Calculated properties

PET-OMAD-S (machine-learned potential) predicts that Si2GeSn in P3m1 (-2.25% uniaxial strain along [1-100], other dimensions held) has an energy relative to the unstrained structure of 4.237 meV/atom and a σ$_{uniaxial}$ (tensile > 0) of -2.553 GPa.

PET-OMAD-S (machine-learned potential) predicts that HfZrN$_2$ in #12 (+1% uniaxial strain along [100]) has an energy relative to the unstrained structure of 1.004 meV/atom and a σ$_{uniaxial}$ (tensile > 0) of 2.757 GPa.

CHGNet 0.3.0+D3(BJ) (machine-learned potential) predicts that HfZr$_3$O$_8$ in #38 (+2.25% uniaxial strain along [010], other dimensions held) has an energy relative to the unstrained structure of 5.402 meV/atom and a σ$_{uniaxial}$ (tensile > 0) of 6.497 GPa.

DFT-PBEsol predicts that W$_7$Nb in #115 (+0.8% uniaxial strain along [100]) has an energy relative to the unstrained structure of 1.403 meV/atom and a σ$_{uniaxial}$ (tensile > 0) of 4.165 GPa.

PET-OMAD-S (machine-learned potential) predicts that beta-Si$_3$N$_4$ (+0.8% biaxial strain in the (0001) plane) has an energy relative to the unstrained structure of 2.196 meV/atom and an average in-plane normal stress (+ tensile, − compressive) of 4.162 GPa.

GFN1-xTB (tight binding) gives SnSi$_7$ in #6 (-0.75% biaxial strain in the (100) plane) an energy relative to the unstrained structure of 1.391 meV/atom and an average in-plane normal stress (+ tensile, − compressive) of -1.294 GPa.

rigid-ion Morse (force field) gives MnZn$_5$O$_6$ in #156 (+3% uniaxial strain along [11-20], other dimensions held) an energy relative to the unstrained structure of 6.172 meV/atom and a σ$_{uniaxial}$ (tensile > 0) of 5.387 GPa.

SevenNet-0 (machine-learned potential) predicts that BaPbTi$_2$O$_6$ in #25 (+2% uniaxial strain along [001]) (remark: doubtful: it relaxed to a cell whose proportions differ from the given one's by over 8%) has an energy relative to the unstrained structure of 0.134 meV/atom and a σ$_{uniaxial}$ (tensile > 0) of 0.148 GPa.